DD-PBE0 on HSE06 geometries run on 4H-SiC (P6_3mc), Ga at the Si position adjacent to interstitial C (Ga_Si–C_i), 4H polytype, charge 0, spin 1/2, on the quasi-cubic site of Si, about Cs symmetry, nucleus: C with 3 Si at 1.85 to 1.86 Å and 1 Ga at 1.96 Å, 2.86 Å from the atom with the most spin, mean of 2 alike finished: ¹³C Fermi contact term a = 8.27 MHz, axial component b of the carbon-13 hyperfine tensor (A∥ = a + 2b) = 1.16 MHz, spin-up minus spin-down electron count in the atom's Voronoi cell = 0.009 electrons